With transition-state theory with Eckart tunneling on ωB97M-V//ωB97X-D3(BJ), we obtain for the protonolysis channel of the gas-phase IrF₆ + CH₃C(O)OH reaction leading to Ir(CH₃C(O)O)F₅ + HF (remark: this method missed its lab check on rates; strong spin-orbit coupling is left out) a base-10 logarithm of the high-pressure-limit probability of reaction per collision at 100 °C of -18.1, a base-10 logarithm of the high-pressure-limit probability of reaction per collision at 200 °C of -15.0, a base-10 logarithm of the high-pressure-limit probability of reaction per collision at 300 °C of -12.9 and a base-10 logarithm of the high-pressure-limit probability of reaction per collision at 400 °C of -11.5.

With r2SCAN, we obtain for the magnesium-vacancy pair (Mg_{In}–V_{In}) in c-In₂O₃ (ground-state configuration in each charge state) (remark: the pair may not be bound; the supercell may bias an open shell's anisotropy; not checked against measurements) a minimum dE_f/dε over defect orientations for biaxial tensile strain in the (001) plane, q = -3, EF at the VBM of -59 meV/%, a biaxial strain coefficient of the defect formation energy ((001) plane, tensile positive), highest value over all orientations, charge state -3, Fermi energy at the valence-band edge of -15 meV/%, a rate of change of the formation energy with uniaxial-stress tensile strain along [110], q = -3, Fermi energy at the valence band edge, lowest value over orientations of -42 meV/% and a formation energy change per unit tensile strain under [110] uniaxial stress, highest value over orientations, q = -3, EF at the valence band maximum of 16 meV/%.

Calculations on gaseous Sc(SMe)2 (name: bis(methanethiolato)scandium) with ωB97M-V//ωB97X-D3(BJ) (remark: not checked against measurements) yield an adiabatic ionisation potential (AIP) of 6.06 eV.

Calculations on gaseous AlCl2(hmds) (name: (bis(trimethylsilyl)amido)dichloroaluminium) with G0W0@ωB97X-D3(BJ)//ωB97X-D3(BJ) (remark: not checked against measurements) yield an IE of occupied level 20, numbered from the top with degenerate levels merged of 24.6 eV, an IE of occupied level 21, numbered from the top with degenerate levels merged of 24.8 eV and an IE of occupied level 22, numbered from the top with degenerate levels merged of 25.4 eV.